monoclinic HfO$_2$ [P2$_1$/c], carbon atom occupying an oxygen lattice site next to a tin atom occupying a hafnium lattice site, most favourable atomic arrangement for each defect charge; HSE06 (remark: not checked against measurements); ΔE$_f$ (q = +4, E$_F$ = E$_{VBM}$) at a hydrostatic volume change ΔV/V$_0$ = -1.5%: 229 meV; ΔE$_f$ (q = +4, E$_F$ = E$_{VBM}$) at a hydrostatic volume change ΔV/V$_0$ = +1.5%: -300 meV; formation energy at -2% (001) biaxial strain relative to the unstrained crystal, charge state +4, Fermi level at the valence band maximum: -96 meV; formation energy at +2% (001) biaxial strain relative to the unstrained crystal, charge state +4, Fermi level at the valence band maximum: -384 meV; formation energy change ΔE$_{form}$ at the VBM for defect charge +4 (uniaxial stress ∥ [100], -1% strain): -87 meV; formation energy change ΔE$_{form}$ at the VBM for defect charge +4 (uniaxial stress ∥ [100], +1% strain): 66 meV